Crystal; Case; Theory; Remark; ⟨q_Bader⟩ of cations in cation layer 7 (numbered from the surface that P points to) [e]; ⟨q_Bader⟩ of cations in cation layer 8 (numbered from the surface that P points to) [e]
a free-standing (011) film of 8 cation layers cut from polar orthorhombic (Pca21) Hf0.5Zr0.5O2; polar axis c, Hf and Zr in alternate planes, with 1 × (O added as a peroxide) on each face per 37 Å² cell, faces named by its polarization as cut; r2SCAN+rVV10; "not checked against measurements; the film left that phase as it relaxed, and what it became depends on the search"; 2.65; 2.61